Formula, Symmetry, Case, Method, Remark, Result, measured
InBPSb, P3m1, -, HSE, -, computed E_gap 0.85 eV, -
HfZr2SiC4(11-20) slab, P3m1, 5.2 Å film, vdW-DF2, -, E_vac − E_CBM 3.45 eV, -
Sr6ZnBi2(10-10) slab, P-62m, 22.9 Å film, BEEF-vdW, doubtful: it includes the strain energy of another functional's geometry, surface energy γ 0.40 J/m2, -
BaIn4Sb2, C2/m, -, HSE, -, computed E_gap 0.00 eV, -
SmSeO3Cl, Pnma, -, GGA-PBEsol, -, average volume per atom 19.1 Å³/atom, -
Zr3AlS, Cmcm, "neutral S on the Al site, 30-atom cell, from the pure elements", r²SCAN+SOC, -, E_f -1.67 eV, -
W6PCl17, Imm2, "neutral F interstitial defect, 24-atom cell", r²SCAN, -, total spin moment per cell 1 Bohr magnetons, -
Rb2As3, Fmmm, "neutral O interstitial, 30-atom cell", GGA-PBEsol, -, computed widest gap in the density of states around E_F 0.211 eV; computed E_LUMO − E_HOMO 0.211 eV, -
beta-cristobalite SiO2, I-42d, -, GGA-PBEsol, -, elastic tensor component C44 19.69 GPa; v_L (polycrystal) 5.227 km/s; aggregate shear-wave velocity V_S 3.611 km/s; elastic Debye temperature θ_D 470.9 K, "SiO2 (amorphous): longitudinal speed of sound 5968 m/s, or 5.968 km/s (293 K), Debye temperature 499.3 K (298 K, from elastic constants, resonance); SiO2 (amorphous, fused quartz): transverse speed of sound 3764 m/s"
Sc2GaAl2N5, R3m, "neutral Al vacancy (site 1 of 2), 40-atom cell", HSE, doubtful, total spin moment per cell 0.500 Bohr magnetons; maximum atom-resolved spin moment 0.378 Bohr magnetons, -
Cu2NiAg3Al2, Pm, -, HSE, -, average volume per atom 14.5 Å³/atom, -
Y5InSe4, I4/m, -, HSE, -, electronic density of states near the Fermi level (within about 0.4 eV) 0.299 states/eV per atom, -
SrCa3Cd4P6, Cm, -, HSE, -, mean bond length at the Sr site for 11-fold coordination 3.270 Å; mean bond length at the Ca site for 11-fold coordination 3.233 Å, -
Cd7S5Se2, I-4m2, "neutral S monovacancy (site 2 of 3), 28-atom cell", HSE, -, computed widest gap in the density of states around E_F 1.459 eV; computed E_LUMO − E_HOMO 1.459 eV, -
Fe3Ga2SiGe3, Cmcm, -, optPBE-vdW, -, electronic density of states near the Fermi level (within about 0.4 eV) 0.463 states/eV per atom, -
CaMgP2Se6, -, "neutral Mg on the Se site in a sheet, 30-atom cell", HSE, -, computed widest gap in the density of states around E_F 1.783 eV; computed E_LUMO − E_HOMO 1.783 eV, -